{"formula": "Cd4Se3Te", "sg": "P4/mmm", "xc": "rev-vdW-DF2", "density [g/cm³]": 6.904, "mean distance to the nearest neighbour [Å]": 2.835, "lattice constant a [Å]": 4.105, "lattice constant c [Å]": 11.62, "mean distance from the Cd site to its 3 nearest neighbours [Å]": 2.873}
{"formula": "Bi₂O₆Zn", "sg": "C2/m", "xc": "r2SCAN", "density [g/cm³]": 7.976, "mean distance to the nearest neighbour [Å]": 1.997, "lattice constant a [Å]": 10.45, "lattice constant b [Å]": 3.997, "lattice constant c [Å]": 6.440, "β of the conventional cell [°]": 116.3}
{"formula": "Ba₂C₆FePb", "sg": "P4/mmm", "xc": "PBEsol", "density [g/cm³]": 6.407, "mean distance to the nearest neighbour [Å]": 2.202, "lattice constant a [Å]": 4.262, "lattice constant c [Å]": 8.700, "mean distance from the C site to its first shell of neighbours [Å]": 2.064}
{"formula": "SbSe2", "sg": "Pa-3", "xc": "r2SCAN+D3(BJ)", "density [g/cm³]": 5.926, "mean distance to the nearest neighbour [Å]": 2.794, "lattice constant a [Å]": 6.793, "shortest distance from Sb to another atom [Å]": 2.794}
{"formula": "Ag₂AsO₄Y", "sg": "P2/m", "xc": "r2SCAN", "density [g/cm³]": 6.732, "mean distance to the nearest neighbour [Å]": 2.258, "lattice constant a [Å]": 5.765, "lattice constant b [Å]": 3.333, "lattice constant c [Å]": 6.185, "β of the conventional cell [°]": 113.0}
{"formula": "AgBi₂Sb", "sg": "Pmmm", "xc": "PBEsol", "density [g/cm³]": 9.569, "mean distance to the nearest neighbour [Å]": 3.032, "lattice constant c [Å]": 6.064, "mean distance from the Bi site to its 6 nearest neighbours [Å]": 3.040}
{"formula": "Rh₂ScTi", "sg": "P4/mmm", "xc": "PBEsol", "density [g/cm³]": 8.062, "mean distance to the nearest neighbour [Å]": 2.680, "lattice constant a [Å]": 3.036, "lattice constant c [Å]": 6.672, "mean distance from the Rh site to its 13 nearest neighbours [Å]": 2.845}
{"formula": "B2 uranium monobismuthide", "experiment": "UBi (sodium chloride structure, Fm-3m): density = 11.52 g/cm³", "xc": "PBEsol", "density [g/cm³]": 14.00, "mean distance to the nearest neighbour [Å]": 3.254, "lattice constant a [Å]": 3.757, "mean distance from the Bi site to its 8 nearest neighbours [Å]": 3.254}
{"formula": "CdAlH5", "sg": "Immm", "xc": "HSE06", "density [g/cm³]": 3.216, "mean distance to the nearest neighbour [Å]": 1.741, "lattice constant a [Å]": 3.406, "lattice constant b [Å]": 6.129, "lattice constant c [Å]": 7.144, "mean distance from the H site to its first shell of neighbours [Å]": 1.723}
{"formula": "lead-tin yellow type I", "sg": "I4/mmm", "xc": "HSE06", "density [g/cm³]": 9.363, "lattice constant a [Å]": 4.076, "mean distance from the Pb site to its 9 nearest neighbours [Å]": 2.791}
{"formula": "MnSn6", "sg": "Cmcm", "xc": "r2SCAN", "density [g/cm³]": 7.137, "mean distance to the nearest neighbour [Å]": 2.911, "lattice constant a [Å]": 9.008, "lattice constant b [Å]": 6.761, "lattice constant c [Å]": 11.72, "mean distance from the Sn site to its 11 nearest neighbours [Å]": 3.312}
{"formula": "Sr2AgMg", "sg": "P21/m", "xc": "r2SCAN", "density [g/cm³]": 3.588, "mean distance to the nearest neighbour [Å]": 3.149, "lattice constant a [Å]": 6.720, "lattice constant b [Å]": 4.715, "lattice constant c [Å]": 9.517, "β of the conventional cell [°]": 109.3}
{"formula": "Pb3Cd2S2Te3", "sg": "Cm", "xc": "PBEsol", "density [g/cm³]": 7.760, "mean distance to the nearest neighbour [Å]": 2.880, "lattice constant a [Å]": 14.43, "lattice constant b [Å]": 4.268, "lattice constant c [Å]": 10.36, "β of the conventional cell [°]": 119.8}
{"formula": "Ba₂MgS₃", "sg": "P-3m1", "xc": "r2SCAN", "density [g/cm³]": 4.004, "mean distance to the nearest neighbour [Å]": 2.964, "lattice constant a [Å]": 4.245, "lattice constant c [Å]": 10.50, "mean distance from the Mg site to its 6 nearest neighbours [Å]": 2.793}
{"formula": "CoInPdSb", "sg": "Pmn2₁", "xc": "PBEsol", "density [g/cm³]": 9.473, "mean distance to the nearest neighbour [Å]": 2.553, "lattice constant a [Å]": 3.526, "lattice constant b [Å]": 6.307, "lattice constant c [Å]": 6.335, "mean distance from the Pd site to its 10 nearest neighbours [Å]": 2.839}
{"formula": "Ag₁₂Al₅Sn", "sg": "P-62m", "xc": "r2SCAN", "density [g/cm³]": 8.368, "mean distance to the nearest neighbour [Å]": 2.753, "mean distance from the Sn site to its 11 nearest neighbours [Å]": 2.880}
{"formula": "Be₂Cd₃Se₅", "sg": "Imm2", "xc": "HSE06", "density [g/cm³]": 5.291, "mean distance to the nearest neighbour [Å]": 2.370, "lattice constant a [Å]": 3.984, "lattice constant b [Å]": 20.08, "lattice constant c [Å]": 5.885, "mean distance from the Be site to its 4 nearest neighbours [Å]": 2.278}
{"formula": "ScB3N4", "sg": "Cm", "xc": "r2SCAN", "density [g/cm³]": 3.232, "mean distance to the nearest neighbour [Å]": 1.550, "lattice constant a [Å]": 9.124, "lattice constant b [Å]": 2.642, "lattice constant c [Å]": 5.907, "β of the conventional cell [°]": 105.7}
{"formula": "PtSn₂Te₈V", "sg": "P-3m1", "xc": "r2SCAN+rVV10", "density [g/cm³]": 7.210, "mean distance to the nearest neighbour [Å]": 2.839, "lattice constant a [Å]": 4.074, "lattice constant c [Å]": 24.10, "mean distance from the Te site to its 3 nearest neighbours [Å]": 2.841}
{"formula": "Li₇Nb", "sg": "Fm-3m", "xc": "r2SCAN", "density [g/cm³]": 1.569, "mean distance to the nearest neighbour [Å]": 2.980, "lattice constant a [Å]": 8.430, "mean distance from the Li site to its 12 nearest neighbours [Å]": 2.980}
{"formula": "AsSn₂Ti₆", "sg": "P-62m", "xc": "r2SCAN", "density [g/cm³]": 6.177, "mean distance to the nearest neighbour [Å]": 2.655, "lattice constant a [Å]": 7.185, "lattice constant c [Å]": 3.604, "mean distance from the Ti site to its first shell of neighbours [Å]": 2.953}
{"formula": "V4Nb3", "sg": "R-3m", "xc": "r2SCAN", "density [g/cm³]": 7.447, "mean distance to the nearest neighbour [Å]": 2.628, "lattice constant a [Å]": 4.431, "lattice constant c [Å]": 18.98, "mean distance from the Nb site to its 8 nearest neighbours [Å]": 2.733}
{"formula": "AgMo₃", "sg": "Pm-3n", "xc": "r2SCAN", "density [g/cm³]": 10.37, "mean distance to the nearest neighbour [Å]": 2.586, "lattice constant a [Å]": 5.023, "mean distance from the Ag site to its 12 nearest neighbours [Å]": 2.808}
{"formula": "Co₂Ge₃La₂PbSi₂", "sg": "Iba2", "xc": "r2SCAN", "density [g/cm³]": 7.564, "mean distance to the nearest neighbour [Å]": 2.463, "lattice constant a [Å]": 6.244, "lattice constant b [Å]": 12.44, "lattice constant c [Å]": 9.913}